With RPBE on rescaled r2SCAN geometries, we obtain for the Ta-S pair (Ta on Cu's site and S on Cu's site) in Cu (Fm-3m) (108-site supercell) (remark: the same calculation in r2SCAN missed its lab check on indium's pairs in Cu and Ag; the interaction reaches far, so further shells and periodic images may matter) a binding energy (of the most stable configuration found, positive if they attract) of 0.289 eV.

With PBEsol on rescaled r2SCAN geometries, we obtain for interstitial B paired with Cu substituting for Al in Al (Fm-3m, #225) (108-site supercell, 2.11 Å apart, sharing no host neighbours, B beside 5 Al) (remark: not checked against measurements; may not be converged with the k-mesh) a binding energy (positive if they attract) of 0.023 eV.

With RPBE on r2SCAN+rVV10 geometries, we obtain for one Sr atom on substrate-free monolayer 1H-MoS2 with an isolated O_S point defect in the top S sublayer (remark: the same calculation in r2SCAN+rVV10 missed its lab check; may not be converged) a binding energy (at its deepest site, against the free atom, positive if bound) of 1.33 eV, an energy relative to the free atom (at the transition state for passing through) of 6.70 eV, an energy relative to an adatom on the pristine sheet (at its deepest site) of -0.64 eV and an energy relative to an adatom on the pristine sheet (at the transition state for passing through) of 7.40 eV.

Calculations on the substitutional Si-Si pair on Ru sites in Ru (P6_3/mmc, #194) (96-site supercell, 3.82 Å apart, on lattice sites 3.79 Å apart, sharing 4 host neighbours) with PBEsol on rescaled r2SCAN geometries (remark: the same calculation in r2SCAN missed its lab check on indium's pairs in Cu and Ag; the interaction reaches far, so further shells and periodic images may matter) yield a binding energy (positive if they attract) of -0.001 eV.

With RPBE on r2SCAN+rVV10 geometries, we obtain for one Ca atom on suspended single-layer 1H-WS2 with a vacancy cluster of one W plus its six nearest-neighbour S atoms (remark: the same calculation in r2SCAN+rVV10 missed its lab check; the empty opening is metastable) a binding energy (at its deepest site, against the free atom, positive if bound) of 4.78 eV, an energy relative to the free atom (at the transition state for passing through) of -4.06 eV, an energy relative to an adatom on the pristine sheet (at its deepest site) of -4.53 eV and an energy relative to an adatom on the pristine sheet (at the transition state for passing through) of -3.81 eV.

Calculations on interstitial H paired with Al substituting for Mo in Mo (Im-3m, #229) (108-site supercell, 1.81 Å apart, sharing 2 host neighbours, H beside 3 Mo) with r²SCAN (remark: not checked against measurements) yield a binding energy (positive if they attract) of 0.037 eV.

Calculations on the Mn-F complex (substitutional Mn and off-center substitutional F on two Co sites) in Co (Fm-3m, #225) (108-site supercell, 3.76 Å apart, on lattice sites 4.30 Å apart, sharing 2 host neighbours, F beside 4 Co) with r²SCAN (remark: this method missed its lab check on indium's pairs in Cu and Ag; r2SCAN overstates cobalt's moment; may include binding to the vacancy beside F) yield a binding energy (positive if they attract) of 0.060 eV.

With HSE06+rVV10 on r2SCAN+rVV10 geometries, we obtain for one vanadium atom on free-standing monolayer 1H-MoSe2 with a vacancy of one molybdenum and all its six selenium neighbours (remark: the same calculation in r2SCAN+rVV10 missed its lab check; includes a lasting relaxation of the sheet; the empty opening is metastable) a binding energy (at its deepest site, against the free atom, positive if bound) of 6.27 eV and an energy relative to an adatom on the pristine sheet (at its deepest site) of -4.66 eV.